Calculated properties

| crystal | space group | case | functional | remark | result |
|---|---|---|---|---|---|
| gas-phase reaction GaF3 → GaF2 + F | - | - | a collision-limit estimate on ωB97M(2)//PBE0-D3(BJ) | not checked against measurements | log10 of the upper limit to the high-pressure-limit rate constant (s⁻¹) at 200 °C -37.4; log10 of the upper limit to the high-pressure-limit rate constant (s⁻¹) at 300 °C -27.8; log10 of the upper limit to the high-pressure-limit rate constant (s⁻¹) at 400 °C -21.1 |
| gaseous Si(O)Me2 | - | name: dimethyloxosilicon | ωB97X-D3(BJ) | - | Hirshfeld atomic charge of Si 0.54 e; Hirshfeld atomic charge of O -0.49 e; Hirshfeld group charge of each methyl ligand -0.03 e |
| SiO₂ on (110) silicon | - | Si atom (bonded to 3 Si at 2.36 to 2.41 Å; 2.1 Å from the defect's centre; 3.2 Å into the Si from the interface) at a Si vacancy (charge -2; 4.8 Å into the Si from the interface) in a stack | r2SCAN ΔSCF on HSE06 geometries | atoms' shifts narrowly missed their lab check; one small model of the interface; the frozen core made Si's shifts 12% too large in test molecules | ΔBE (Si 2p, same atom, with defect minus without) -1.05 eV |
| H-covered Si(001)-2×1, with one Sb atom in the nearest like top site that isn't bonded to the site | - | reaction H* + H* → H2(g) (recombinative desorption) at neighbouring atoms of two dimers in one row (Si-H and Si-H), no H on Sb, 2.36 nm² cell | transition-state theory on RPBE//r2SCAN+rVV10 | r2SCAN+rVV10 missed its lab check on barriers | common logarithm of the reaction rate constant over the barrier (s⁻¹) at T = 400 °C -1.6; common logarithm of the reaction rate constant over the barrier (s⁻¹) at T = 600 °C 2.0; common logarithm of the reaction rate constant over the barrier (s⁻¹) at T = 800 °C 4.3; common logarithm of the reaction rate constant over the barrier (s⁻¹) at T = 1000 °C 5.9 |
| short-circuited Ti(0001)/Pca2_1-ZrO₂(001)/Ti(0001) heterostructure | - | 8-cation-layer monodomain film, sharp interfaces, hcp Ti electrodes strained to the film lattice, P referenced to cubic fluorite | LDA on r2SCAN+rVV10 geometries | not checked against measurements; the film became distorted at an interface | internal electric field along the film normal (positive along the polarization) -0.3 MV/cm |
| gaseous BMe(NMe2)2 | - | name: bis(dimethylamino)(methyl)borane | ωB97M-V without VV10//ωB97X-D3(BJ) | not checked against measurements | mean electronic polarisability at zero frequency 14.5 Å^3 |
| Si₃N₄ | P6₃/m | β-Si₃N₄ prototype, stretched along [0001] with all other strains free to relax | r2SCAN | - | dilatation at 1% applied strain in tension 0.6 %; dilatation at 2.5% applied strain in tension 1.6 %; dilatation at 5% applied strain in tension 3.1 %; dilatation at 7.5% applied strain in tension 4.6 %; dilatation at 10% applied strain in tension 6.0 %; dilatation at 12.5% applied strain in tension 7.3 % |
| solid Os(C7H8)(C6H8) (C7H8 has SMILES Cc1ccccc1, C6H8 has SMILES C1=CCCC=C1) | - | molecular crystal, SG P1̄, 2 f.u./primitive cell, hypothetical packing modeled on the Ru analog | r2SCAN-D4//rev-vdW-DF2 | the same calculation in rev-vdW-DF2 missed its lab check on differences between like compounds; melting and decomposition are ignored; this method overstates metal-organics' vapor pressures, on average over tenfold | log10 of the vapor pressure in Pa at 25 °C 0.7; log10 of the vapor pressure in Pa at 50 °C 1.9; log10 of the vapor pressure in Pa at 100 °C 3.8; log10 of the vapor pressure in Pa at 150 °C 5.3; sublimation temperature at 1 Torr vapor pressure 328 K |
| nonpolar orthorhombic Pbcn polymorph of ZrO₂ in which Sc occupies 12.5% of the metal positions and F occupies 6.25% of the anion positions | - | relaxed lattice parameters and positions (zero stress), one Zr₂₈Sc₄O₆₀F₄ SQS, no configurational averaging | r2SCAN+rVV10 | - | effective coordination of Sc atoms 5.9; average length of bonds to Sc 2.093 Å; effective coordination of Zr atoms 5.7; average length of bonds to Zr 2.092 Å; effective coordination of O atoms 2.9; average length of bonds to O 2.088 Å |
| regular Si-O bond near the interface of SiO2 on Si0.5Ge0.5(001) strained to Si | - | 0.6 Å into the Si0.5Ge0.5 from interface 1, total charge 0, reaction: Si-O + H2 → Si-H + H-O | HSE06 | one path at one site in one model; the reactants have a lower arrangement; not checked against measurements | ΔE‡ (forward) 2.24 eV; energy of reaction (final minus initial state) 1.49 eV |
| α-cristobalite SiO2(101) with 4.9 single silanols per nm² | - | reaction O-InMe2* + O3 → O-InMe(CH2-OOOH)* (oxidant's insertion; following O-H* + InMe3 → O-InMe2* + CH4; the grafted In is bonded to one O and one OH of the surface), 1.63 nm² cell | rev-vdW-DF2//r2SCAN+rVV10 | not checked against measurements; an electron probably moves on adsorption; the surface has already gained unpaired spins | binding energy before reaction (negative if bound) -0.32 eV |
| Os | P63/mmc | H migration by the interstitial mechanism, no tunneling, in the fastest direction, along [001], under 1 bar of H2, as if the solution stayed dilute and no compound formed | RPBE + harmonic transition-state theory on rescaled r2SCAN geometries and vibrations | the same calculation in r2SCAN missed its lab check on activation energies | log₁₀[Φ/(atoms m⁻¹ s⁻¹)] at 100 °C -1.2; log₁₀[Φ/(atoms m⁻¹ s⁻¹)] at 400 °C 7.9; log₁₀[Φ/(atoms m⁻¹ s⁻¹)] at 800 °C 12.1 |
| an isolated pair of neutral Rb and Tc atoms | - | lowest electronic state found, the interaction energy over the bare nuclei's repulsion | scalar-relativistic r2SCAN | not checked against measurements; r2SCAN's free Tc atom has a configuration that isn't the lowest in CCSD(T) | V(r)/[Z₁Z₂e²/(4πε₀r)] at a separation of 2.8 Å -6.59e-05 |
| gaseous Rh(MeCp)(C4H6)⁺ | - | doublet, cation of: (butadiene)(methylcyclopentadienyl)rhodium | ωB97X-D3(BJ) | - | Hirshfeld atomic charge of Rh 0.44 e; MeCp Hirshfeld charge 0.30 e; Hirshfeld charge on the butadiene ligand 0.26 e; net Hirshfeld spin population at the Rh site 0.48; Hirshfeld spin on the C₅H₄Me ligand 0.28; Hirshfeld spin population on the butadiene ligand 0.24 |
| zinc-blende GaAs | F-43m | Zn on Ga's site | DD-RSH-CAM | - | nearest-neighbour distance dNN of Zn (neighbour: As), charge -1 2.45 Å; distance of the Zn atom from the lattice site, charge -1 0.02 Å |
| Al₃Sc | Pm3̄m | sodium substitutional on aluminum | r2SCAN | - | Na Bader charge 0.70 e; local magnetic moment on Na 0.0 μB; relaxation volume 10.1 Å^3; shortest sodium-aluminum distance 2.93 Å; shortest sodium-scandium distance 2.96 Å |
| dimerized (100) face of Si₀.₅Ge₀.₅, each dimer carrying OH on its silicon atom and H on its germanium atom, with the OH groups zigzagging from side to side along the row | - | O atom (bonded to 2 Si of the surface; one of 3 alike) of reacted O3 (split into 3 × O (on Si)), coverage 0.82 × 10¹⁴ cm⁻² | PBEsol ΔSCF on r2SCAN+rVV10 geometries | not checked against measurements; one random arrangement of the alloy; other products may be lower | ΔBE(O 1s) vs. O bonded to O in O₃(g) -6.27 eV |
| hydrogenated amorphous silicon carbonitride (a-SiCN:H, 39 at.% H, Si₃₆N₂₂C₂₈H₅₄ cell) | - | reaction Si-H + H2S → Si-SH + H2 of one molecule with one Si-H bond, at one 1.5 Å bond picked for a low product, with the attacked Si bonded to 1 H, 1 N and 2 C, and the leaving H to 1 Si | transition-state theory on r2SCAN+rVV10 | not checked against measurements; the glass is a bond-switching model; may be several orders of magnitude too high; no tunnelling or back reaction | base-10 logarithm of the unimolecular rate constant in s⁻¹ for reaction of the pre-reactive complex at 25 °C -24.3; reaction rate per bond at 25 °C in equilibrium with a gas reservoir at 1 bar (log10 of the value in s⁻¹) -24.3 |
| t-phase ZrO₂ (space group P42/nmc) with 12.5 cation% Ti | - | in-plane lattice fixed to the polar phase's (111) plane at +2% biaxial strain, most stable orientation of this phase, one Zr₂₈Ti₄O₆₄ special quasirandom structure | r2SCAN | the same calculation in r2SCAN+rVV10 missed its lab check; the tetragonal cell is distorted, and is tetragonal only on average; functionals disagree widely | mean strain-clamped static permittivity, electronic plus ionic 45.1; static ε^S33 in the film frame, fourfold axis at ~55° to the film normal 34.2; lowest principal static dielectric constant at constant strain 18.7; intermediate principal low-frequency dielectric constant at constant strain, ionic plus electronic 41.3; ε_max^S (static, largest principal value) 75.2 |
| single H₂ molecule in an interstitial position in amorphous 1:1 In-Zn oxide | - | - | DD-PBE0 | a learned potential made the glass; not checked against measurements | H₂ dissociation barrier standard deviation (lowest single hop to M–H + OH, over sites next to voids, defect charge 0) 0.17 eV; standard deviation of the lowest single-hop H₂ migration barrier over void-adjacent sites in charge state 0 0.32 eV |
| gas-phase reaction Ti(iPr)(OMe)3 → TiH(OMe)3 + propene | - | - | r2SCAN-D4//PBE0-D3(BJ) | not checked against measurements | reaction enthalpy at 298 K 119.4 kJ/mol |
| gas-phase reaction MoOCl4 + Si(OOH)(OSiH3)3 → MoO(OOSi(OSiH3)3)Cl3 + HCl | - | second reactant: a molecular model of a hydroperoxide; surface modeled: silica | transition-state theory with Eckart tunneling on ωB97M-V//ωB97X-D3(BJ) | not checked against measurements | log10 of the high-pressure-limit rate constant (cm³ molecule⁻¹ s⁻¹) at 100 °C -18.4; log10 of the high-pressure-limit rate constant (cm³ molecule⁻¹ s⁻¹) at 200 °C -18.0; log10 of the high-pressure-limit rate constant (cm³ molecule⁻¹ s⁻¹) at 300 °C -17.8; log10 of the high-pressure-limit rate constant (cm³ molecule⁻¹ s⁻¹) at 400 °C -17.6 |
| CHC* dissociation into CH* and C* on the Al/Co-terminated CoAl(110) surface | - | - | RPBE//rev-vdW-DF2 | - | forward activation barrier from the adsorbed reactant 1.70 eV |
| the Ca adatom on Ca-terminated C15 Al2Ca(111) | - | top atoms shifted to the lowest form found in the cut's own cell | RPBE | the same calculation in r2SCAN missed its lab check on pure metals' adatoms; this form of the face wouldn't be stable in equilibrium | migration barrier 0.25 eV; effective diffusion barrier, formation energy plus migration barrier, stoichiometric crystal at 300 °C 1.34 eV |
| gaseous LiF | - | name: lithium fluoride | ωB97M-V//ωB97X-D3(BJ) | not checked against measurements | ionization energy without geometry relaxation 11.53 eV; adiabatic IE 10.96 eV; vertical electron affinity (VEA) 0.18 eV; anion vertical electron detachment energy (VEDE) 0.22 eV |
| bare a-InGaZnO₄ surface | - | C atom (bonded to 3 H and N; one of 2 alike) of intact adsorbed SiH3(NMe2), coverage 0.86 × 10¹⁴ cm⁻² | PBEsol ΔSCF on r2SCAN+rVV10 geometries | its lab check passed, but had no case like this; one small patch, and a learned potential made the glass; at best metastable, as a reacted form is lower | binding energy Eb of the carbon 1s level with respect to the vacuum level of the surface without adsorbates (calibrated to one measured line) 291.10 eV |
| cyclo[CH₂CH₂CH₂CHCH](ads) on Cu(111) | - | - | rev-vdW-DF2 | this method missed its lab check on binding energies | ΔG_ads (harmonic approximation, 200 °C, 10 Pa) 0.63 eV; ΔG_ads (harmonic approximation, 300 °C, 10 Pa) 0.88 eV; ΔG_ads (harmonic approximation, 400 °C, 10 Pa) 1.12 eV |
| CH2CHCHNC adsorbed on Ni-terminated δ-Ni2Si(100) (axes b < a < c) | - | - | rev-vdW-DF2 | this method missed its lab check | ΔEf (vs. CH₄(g), NH₃(g), H₂(g)) 4.82 eV |
| gaseous Ta(O)H | - | name: hydridooxotantalum | PBE0-D3(BJ)//ωB97X-D3(BJ) | not checked against measurements | anion vertical electron detachment energy (VEDE) 1.28 eV |
| elementary step CHCHCCH* + O* → CHCCHC* + OH* on Ir(211) | - | - | rev-vdW-DF2 | this method missed its lab check | E_act vs. separately adsorbed reactants 1.34 eV |
| SiMe2(NMe2)2 adsorbed on Ru(0001), with a full layer of H in fcc hollows | - | coverage 0.99 per nm², reacted: SiC6H19N2 (with H from the surface, unbound) | rev-vdW-DF2 | not checked against measurements; other products may be lower | ΔE_ads, reactive, from the gas phase (exothermic < 0) -0.72 eV |
| Cu(dmap)2 adsorbed on Al-terminated θ-CuAl2(001) precovered with 1.1 dmap per nm² | - | 1.83 nm² cell, dmap: 1-dimethylamino-2-propoxide | rev-vdW-DF2 | this method missed its lab check on clean surfaces; the surface itself rearranges | adsorbate binding energy (negative = attractive) -4.29 eV; adsorption energy penalty vs. the clean surface (positive = weaker binding) 0.31 eV |